| Crystal | Case | Theory | Remark | Upper bound of the ALD temperature window, 50–400 °C scan [°C] |
|---|---|---|---|---|
| thermal ALD of Ru on Ru(10-11) from Ru(dmpd)2, then O3, then H2 | doses: 10 Pa for 2 s then 100 Pa for 10 s then 100 Pa for 10 s, with 5 s purges, dmpd: 2,4-dimethylpentadienyl | a mean-field microkinetic model on optB88-vdW//rev-vdW-DF2 (worse than guessing on published processes) | this model missed its lab check; the model has no sink for the precursor's carbon, so any that stays limits growth; no sign that the precursor is stable; saturation is unsure, as dense layers rebuild the surface | 400 |
| thermal ALD of Ni on an Ni(111) substrate with sequential Ni(CH2CHCH2)Cp, O₂ and NH₃ exposures in that order | doses: 10 Pa for 2 s then 100 Pa for 10 s then 100 Pa for 10 s, with 5 s purges | a mean-field microkinetic model on optB88-vdW//rev-vdW-DF2 (worse than guessing on published processes) | this model missed its lab check; the model has no sink for the precursor's carbon, so any that stays limits growth; no sign that the precursor is stable; saturation is unsure, as dense layers rebuild the surface | 400 |
| thermal ALD of Pt on Pt(111) using Pt(CH₂CHCH₂)₂ and NH₃ | doses: 10 Pa for 2 s then 100 Pa for 10 s, with 5 s purges | a mean-field microkinetic model on r2SCAN+rVV10//rev-vdW-DF2 (worse than guessing on published processes) | this model missed its lab check; the precursor already loosens a ligand as it lands; the model has no sink for the precursor's carbon, so any that stays limits growth; no sign that the precursor is stable; near this end, growth that counts as self-limited may still rise with the dose | 400 |